AuCuS4 (P2/c, monoclinic), 600 K; r2SCAN meta-GGA; upper cut-off frequency enclosing 50% of the integrated spectral thermal conductivity κ(ω): 39 cm⁻¹; upper cut-off frequency enclosing 90% of the integrated spectral thermal conductivity κ(ω): 75 cm⁻¹